Simulation summary

A (110)-oriented surface of elpasolite CrNaRb2F6 (d_slab = 11.9 Å) was studied in DFT (r2SCAN), where its net spin moment equals 0.30 Bohr magnetons per atom.